DFT results

SrCuBi (space group P63/mmc); PBEsol; E_f -0.5 eV atom⁻¹